{"compound": "SnGe4SiN8", "space_group": "Pm, no. 6", "system": "neutral Cu_i, 28 atoms/cell", "method": "PBEsol", "largest displacement magnitude among host-lattice atoms [Å]": 0.646}